trigonal Y2O2Se (space group P-3m1) / r2SCAN meta-GGA / volume: 17.3 Å³ per atom